Computed values

PET-OMAD-S (machine-learned potential) gives LiBSiS4 (I-4, no. 82) an arithmetic mean of the Voigt and Reuss shear moduli of 22.20 GPa, a Hill-averaged Young's modulus of 57.31 GPa, an elastic modulus C11 of 77.48 GPa, an elastic modulus C12 of 16.19 GPa, an elastic modulus C13 of 40.48 GPa and an elastic modulus C33 of 63.35 GPa.
PET-OMat-S+D3(BJ) (machine-learned potential) predicts that LaTi2TaO8 (I-4m2, no. 119) has an arithmetic mean of the Voigt and Reuss shear moduli of 51.48 GPa, a Hill-averaged Young's modulus of 140.9 GPa, an elastic modulus C11 of 315.0 GPa, an elastic modulus C12 of 77.64 GPa, an elastic modulus C13 of 116.9 GPa and an elastic modulus C33 of 367.7 GPa.